Crystal & Space group & Case & Functional & Density of states within about 0.4 eV of the Fermi level [states/eV per atom] \\
\hline
TiTa$_{2}$Ge$_{2}$Si$_{4}$ & C2, no. 5 & neutral Ti$_{Si}$ defect (next to 5 Si, 2 Ta and 3 Ti), calculated in a cell of 27 atoms & SCAN & 0.335 \\